compound & symmetry & case & method & remark & result \\
\hline
free-standing HfO$_{2}$(111) (rhombohedral R3 parent phase, thickness of 5 cation layers) & - & indexed on a 5.1 × 5.1 × 5.1 Å cell, with 2 × (O replaced by 2 F) on each face per 44 Å² cell, faces named by its polarization as cut & r²SCAN on r²SCAN+rVV10 geometries & not checked against measurements; the film left that phase as it relaxed, and what it became depends on the search; rough, as the bare film leaves this phase & E(products) − E(reactants) per O replaced by 2 F when the clean slab reacts with HF and liberates H$_{2}$O -2.283 eV \\
amorphous SiO2 with 4.1 OH per nm² & - & band of the rock of CH3 bonded to C (mixed with the rock of CH2 bonded to C and O; the highest in wavenumber of 3 such; one mode per cell) at the reacting site after the step O-H* + SiMe3(OEt) → O-SiMe2(OEt)* + CH4, 1.5 nm² cell & r²SCAN+rVV10 & not checked against measurements; one small patch, and a learned potential made the glass; the product may have lower forms & IR intensity per cell from the dynamic dipole normal to the surface 4.9 km/mol \\
initially bare 4H-SiC(11$\bar{2}$0) after adsorption of 7.5 HF per nm² & - & removal of one surface atom as SiF(g), 1.07 nm² cell & HSE06//r²SCAN+rVV10 & not checked against measurements; an upper bound & removal energy at the easiest site found, with any ligands taken from the surface 9.05 eV \\
tetragonal Ta$_{4}$N$_{5}$ & I4/m & Be-on-N substitution, the lowest of the inequivalent sites & RPBE on r²SCAN geometries & not checked against measurements & E$_{sol}$(Be) vs. bulk Be and N$_{2}$ 2.73 eV \\
the gas-phase reaction HfCp2Cl2 + cyclo[CH2SiH2CH2SiH2] → Hf(CH2SiH2CH2SiH2Cl)Cp2Cl & - & second reactant: a molecular model of a carbosilane ring of two Si; surface modeled: a low-k organosilicate & r²SCAN-D4//ωB97X-D3(BJ) & not checked against measurements; another of the model's groups binds in the highest saddle, which may lie too low & enthalpic barrier at 298 K from infinitely separated reactants along the singlet reaction path 131.1 kJ mol⁻¹ \\
amorphous-phase WO$_{3}$ & - & reaction W-O + HBr → W-Br + H-O of one molecule with one W-O bond, at one 1.91 Å bond picked as typical, with the attacked W bonded to 5 O, and the leaving O to 2 W at an angle of 108° to the bond & r²SCAN+rVV10 & barely checked against measurements; a learned potential made the glass; its cells are open ones, with large voids; probably about 0.2 eV too low, to judge by coupled cluster on molecules; the search is unsure in glasses with a metal; the attacked bond doesn't fully break & transition-state energy relative to the gas-phase molecule and pristine glass 0.19 eV; transition-state energy above the molecule's lowest state beside the bond 0.78 eV \\
homogeneous gas reaction in which TaCl$_{5}$ and Ga(CH$_{3}$)$_{3}$ swap ligands to yield Ta(CH$_{3}$)Cl$_{4}$ and Ga(CH$_{3}$)$_{2}$Cl & - & - & transition-state theory with Eckart tunneling on ωB97M-V//ωB97X-D3(BJ) & not checked against measurements; overstated, as the saddle lies below the reactants & base-10 logarithm of the limiting high-pressure rate constant k$_{∞}$ in cm³ molecule⁻¹ s⁻¹ at 100 °C -12.2; base-10 logarithm of the limiting high-pressure rate constant k$_{∞}$ in cm³ molecule⁻¹ s⁻¹ at 200 °C -12.7; base-10 logarithm of the limiting high-pressure rate constant k$_{∞}$ in cm³ molecule⁻¹ s⁻¹ at 300 °C -13.0; base-10 logarithm of the limiting high-pressure rate constant k$_{∞}$ in cm³ molecule⁻¹ s⁻¹ at 400 °C -13.2 \\
SiI$_{2}$N(CH$_{3}$)$_{2}$* dissociating to N(CH$_{3}$)$_{2}$* + SiI$_{2}$* on Si/Ti-terminated C54 TiSi$_{2}$(131) in the a < b < c axis convention & - & - & r²SCAN+rVV10//rev-vdW-DF2 & the same calculation in rev-vdW-DF2 missed its lab check; an adsorbate has partly split; further bonds break past the saddle & activation energy from the adsorbed reactant 0.81 eV \\
amorphous oxide of In and Ga in the atomic ratio 1:5 & - & Ga atom (bonded to 4 O; 3.41 Å from the defect) at an O vacancy with two H 3.9 and 4.1 Å away (charge 0; as two H on metals; the missing O was bonded to 3 Ga; the metals nearest to the vacant site are Ga at 2.1 Å, Ga at 2.1 Å, Ga at 2.8 Å, Ga at 2.9 Å and Ga at 2.9 Å) & HSE06 on r²SCAN geometries & such values missed their lab check; a learned potential made the glass; includes a lasting rearrangement of the glass & ⁷¹Ga quadrupole coupling constant (C_Q) -24.5 MHz \\
reaction Ru(EtCp)2* → Ru(cyclo[C(CHCH3)CHCHCHCH])(EtCp)* + H* on Al-terminated RuAl(100) precovered with 14.9 Al per nm² & - & 1.61 nm² cell & harmonic transition-state theory on rev-vdW-DF2 & this method missed its lab check on clean surfaces' barriers; the barrier may be too high, as the path starts above the reactants' lowest state; the layer is metastable; only an estimate, as no saddle converged; may be too fast, as any rise to the separated fragments isn't counted & log10(k$_{f}$/s⁻¹) at 200 °C -6.1; log10(k$_{f}$/s⁻¹) at 300 °C -2.8; log10(k$_{f}$/s⁻¹) at 400 °C -0.5; common logarithm of the reaction probability per molecule striking the surface from the gas at 300 °C -12.1 \\
gas-phase protolysis Mo((CH3)3CN)2(N(CH3)2)2 + H2O2 → Mo((CH3)3CN)2(N(CH3)2)(OOH) + HN(CH3)2 & - & - & ωB97X-D3(BJ) & - & entropy of reaction at 298 K and 1 bar -4.0 J/(mol K); zero-point energy correction to the reaction enthalpy 5.4 kJ mol⁻¹ \\
diamond-cubic Ge & Fd-3m & Cu on Ge's site, at the measured lattice, charge -1, spin 1, about C3v symmetry, nucleus: Ge with 4 Ge at 2.45 to 2.46 Å, 3.96 Å from the atom with the most spin, mean of 6 alike & hybrid DFT (HSE06) & the ground state is unsure; probably depends on the cell's size; sensitive to the k-mesh & Voronoi atomic spin population ρ 0.044 electrons; spin-up minus spin-down s occupation in the atom's PAW sphere 0.002 electrons; l = 1 component of the spin population in the atom's PAW sphere 0.023 electrons; d contribution to the site's PAW-sphere spin magnetisation 0.003 electrons \\
hydroxyl-terminated monoclinic-phase ZrO$_{2}$(001) carrying 7.5 bridging OH groups per nm², after 3.7 OH groups per nm² were each replaced by one Cl & - & 1.07 nm² cell & r²SCAN+rVV10 & - & vacuum potential energy step change from the unmodified surface, relative to the deep-slab potential 0.84 eV \\
amorphous In-Zn oxide (In:Zn = 1:2) & - & O atom (of a hydroxyl; neighbours Zn at 1.99 Å (which has 4 O), Zn at 2.03 Å (4 O), Zn at 2.12 Å (6 O); H at 0.986 Å; 0.99 Å from the defect) at interstitial H (charge +1; as a hydroxyl; nearest metals Zn at 2.3 Å, Zn at 2.4 Å, In at 2.5 Å, Zn at 2.5 Å and Zn at 2.6 Å) & r²SCAN ΔSCF & a learned potential made the glass; without the cell's charged background, about 0.2 eV higher per unit of positive charge & ΔBE(O 1s) relative to the O mean in the defect-free film 1.34 eV \\
bixbyite In2O3 & Ia-3 & P on O's site, charge +3, P relaxed off the site, like an interstitial beside a vacancy, no free-carrier scattering, 1e20 defects/cm³ & PBEsol (partly with r²SCAN force constants) + T-matrix and Boltzmann transport & the same calculation in r2SCAN missed its lab check on dopants that give free carriers; the defect's scattering is probably a little low & average defect scattering rate of 0.5 THz phonons from the force-constant difference alone 0.68 ns⁻¹; average defect scattering rate of 1 THz phonons from the force-constant difference alone 18 ns⁻¹; average defect scattering rate of 1.5 THz phonons from the force-constant difference alone 190 ns⁻¹; average defect scattering rate of 2 THz phonons from the force-constant difference alone 240 ns⁻¹; average defect scattering rate of 3 THz phonons from the force-constant difference alone 170 ns⁻¹; average defect scattering rate of 4 THz phonons from the force-constant difference alone 160 ns⁻¹ \\
β-Si$_{3}$N$_{4}$ & P6$_{3}$/m & Al-on-Si substitution neighboring a C-on-N substitution, in its lowest form at each charge & DD-r²SCAN & the pair may not be bound; its two charges lie on unlike sites or axes; not checked against measurements & ε(−/0) − E$_{v}$ 2.27 eV; pressure dependence of the (0/-1) level above E$_{V}$, d(E$_{T}$ − E$_{V}$)/dP 19 meV/GPa; pressure derivative of the (0/-1) level depth below the conduction-band minimum -5 meV/GPa \\
paraguanajuatite (Bi$_{2}$Se$_{3}$) & - & F-on-Se substitution, on the 6c site with 3 Bi neighbours at a mean 2.85 Å & HSE06 + a hydrogenic model with r²SCAN's band mass & spin-orbit coupling matters here, and is left out; this method missed its lab check & ε(0/+) − E$_{v}$ 0.84 eV; E$_{c}$ − ε(0/+) 0.00 eV \\
the reaction N2O* → NO* + N* on Ru(0001) precovered with 2.9 tmm per nm² & - & 1.02 nm² cell, tmm: trimethylenemethane & harmonic transition-state theory on RPBE//rev-vdW-DF2 & - & common logarithm of the rate constant of the back reaction in s⁻¹ per site, at 300 °C and unit coverages -6.6; base-10 logarithm of the reaction probability per incident gas molecule at 300 °C, if not blocked by the layer -9.9 \\
vacant oxygen site near the boundary between amorphous Al$_{2}$O$_{3}$ and the ($\bar{2}$01) face of β-phase Ga$_{2}$O$_{3}$ & - & 6.0 Å into the β-Ga2O3 from interface 1, at a site bonded to 4 Ga & DFT (r2SCAN) & one site in one model; a metastable level in HSE06; the same calculation in HSE06 missed its lab check & defect transition energy (+2/+1) measured upward from the top of the β-Ga$_{2}$O$_{3}$ valence band 2.59 eV; defect transition energy (+1/0) measured upward from the top of the β-Ga$_{2}$O$_{3}$ valence band 1.98 eV \\
the gas-phase protolysis SiH2I2 + CH3CH2OH → SiHI2OCH2CH3 + H2 & - & - & transition-state theory with Eckart tunneling on r²SCAN-D4//ωB97X-D3(BJ) & the same calculation in ωB97M-V missed its lab check on rates & base-10 logarithm of the limiting high-pressure rate constant k$_{∞}$ in cm³ molecule⁻¹ s⁻¹ at 100 °C -28.2; base-10 logarithm of the limiting high-pressure rate constant k$_{∞}$ in cm³ molecule⁻¹ s⁻¹ at 200 °C -25.6; base-10 logarithm of the limiting high-pressure rate constant k$_{∞}$ in cm³ molecule⁻¹ s⁻¹ at 300 °C -23.8; base-10 logarithm of the limiting high-pressure rate constant k$_{∞}$ in cm³ molecule⁻¹ s⁻¹ at 400 °C -22.4 \\
hydroxylated wurtzite ZnO(0001), with 5.6 bridging OH per nm² & - & surface O atom (bonded to Zn, and to Ga of the adsorbate; accepting an H bond from O; 0.6 Å above the adsorbate-free surface's top heavy atom) beside the adsorbed product of the step O-Ga(NMe2)2* + H2O → O-Ga(NMe2)(OH)* + HNMe2 (earlier: Ga(NMe2)3 monomer binds at O-H and loses NMe2 as HNMe2), coverage 0.92 per nm² & r²SCAN ΔSCF on r²SCAN+rVV10 geometries & its lab check passed, but had no case like this; the slab has an unscreened polarization field; the product may have lower forms & O 1s final-state shift vs. the substrate line 0.31 eV \\
shorted capacitor of polar (Pca21) Hf0.5Zr0.5O2 (001) on Ti-ended TiN(111) and under RuAl(110) & - & 8 cation planes thick, ordered alloy, rock-salt TiN and CsCl-type RuAl strained to fit the film, abrupt single-domain model, polarization counted from cubic fluorite, at the bottom electrode & RPBE on r²SCAN+rVV10 geometries & the same calculation in r2SCAN+rVV10 missed its lab check; includes any change in the interface's bonding & electron barrier change ΔΦ$_{n}$ upon polarization switching (away from the electrode minus toward it) 0.59 eV \\
clean GaAs(110) slab & - & surface As atom (bonded to 3 Ga, and to Si of the adsorbate; 0.4 Å below the adsorbate-free surface's top heavy atom) beside reacted SiHCl3 (split into Cl2HSi (on As) and Cl (on Ga)), coverage 0.74 per nm² & HSE06 ΔSCF on r²SCAN+rVV10 geometries & its lab check passed, but had no case like this; its calibration, in a metal, may not carry over; other products may be lower & BE(As 3d5/2) relative to E$_{vac}$ of the surface prior to adsorption (single-line experimental calibration) 46.27 eV \\
CH$_{2}$ adsorbed on the Mo(110) surface with 2.3 preadsorbed EtCp ligands per nm² & - & 1.75 nm² cell & rev-vdW-DF2 & - & Bader charge on the adsorbate (net) -0.82 e; ΔΦ$_{ads}$ 0.05 eV; highest adsorbate normal-mode frequency (harmonic approximation) 2901 cm-1 \\
alpha-Al$_{2}$O$_{3}$ & R$\bar{3}$c & Re-on-Al substitution, net spin 2 μB at charge +2 and 3 μB at charge +1 & hybrid DFT (HSE06) & such values missed their lab check & free-to-bound emission linewidth at 0 K (electron capture in charge state +2) 0.77 eV; emission linewidth at 0 K for hole capture by the +1 charge state 0.70 eV \\
reaction Rh(C2H4)2(acac)* → Rh(CH3C(O)CHC(CH2)O)(C2H4)2* + H* on Rh(211) precovered with 11.2 H per nm² & - & 1.78 nm² cell, acac: acetylacetonate & optB88-vdW//rev-vdW-DF2 & the same calculation in rev-vdW-DF2 missed its lab check on clean surfaces' barriers & activation energy from the adsorbed reactant 0.46 eV \\
ordered Hf$_{0.5}$Zr$_{0.5}$O$_{2}$ & Cmmm & K-on-Hf substitution, with the pure elements as reservoirs & r²SCAN with HSE06 band edges & not checked against measurements & formation energy (E$_{F}$ = E$_{g}$/2) 8.59 eV; equilibrium charge state for a mid-gap Fermi level -3 e \\
orthorhombic Si$_{2}$CN$_{4}$ & Aea2 & Rh-on-C substitution & r²SCAN with HSE06 band edges & less sure for a partly filled d or f shell; the host's gap may be too narrow & ε(0/+) − E$_{v}$ 1.86 eV; E$_{c}$ − ε(0/+) 3.91 eV; ε(−/0) − E$_{v}$ 2.81 eV; E$_{c}$ − ε(−/0) 2.96 eV; ε(2−/−) − E$_{v}$ 3.90 eV; E$_{c}$ − ε(2−/−) 1.87 eV \\
Ga_W in a-W$_{64}$B$_{20}$N$_{16}$ & - & mean over sites & RPBE on r²SCAN geometries & not checked against measurements; a learned potential made the glass; only 2 sites gave a value; sites were chosen for an easy hop of the host's atom & binding energy with an adjacent tungsten vacancy, positive when binding is favorable 0.37 eV; jump barrier into an adjacent tungsten vacancy 0.19 eV; Q − Q$_{self}$ for the vacancy hop, with W as the self-diffusing atom (barrier difference less binding) -0.89 eV \\
an extra O atom in amorphous Cu50Ta50 & - & mean over cells, no tunneling & PBEsol + harmonic transition-state theory on rescaled r²SCAN geometries and vibrations & not checked against measurements; the glass itself settled at a site, which makes this unsure; a most stable site has a host atom moved to another place, and a lower one may have been missed; for H in metallic glasses such barriers are mostly above the measured ones; a learned potential made the glass; may be off by several orders of magnitude & lg(D/(m²·s⁻¹)) at 25 °C -37.8; lg(D/(m²·s⁻¹)) at 100 °C -31.6; lg(D/(m²·s⁻¹)) at 400 °C -20.5 \\
reaction Si(CH3)2(N(C(CH3)(NCH(CH3)2))(CH(CH3)2))* → iPr-amd* + Si(CH3)2* on Co(0001) & - & iPr-amd: N,N'-diisopropylacetamidinate & r²SCAN+rVV10//rev-vdW-DF2 & the same calculation in rev-vdW-DF2 missed its lab check; its magnetic state may differ from rev-vdW-DF2's & activation energy from the adsorbed reactant 0.69 eV \\
amorphous oxide of In and Zn in the atomic ratio 1:5 & - & O atom (bonded to 1 In and 3 Zn; 2.98 Å from the defect) at interstitial H (charge +1; as a hydroxyl; nearest metals Zn at 2.4 Å, Zn at 2.4 Å, Zn at 2.5 Å, Zn at 2.6 Å and Zn at 2.7 Å) & DFT (r2SCAN) & not checked against measurements; a learned potential made the glass; includes a lasting rearrangement of the glass; without the cell's charged background, about 0.2 eV higher per unit of positive charge; with the core hole its sign may differ & initial-state O 1s core-level binding energy shift relative to the O average in the defect-free film 0.44 eV; initial-state O 1s core-level shift (CLS) from the same atom's binding energy in the pristine structure -0.13 eV \\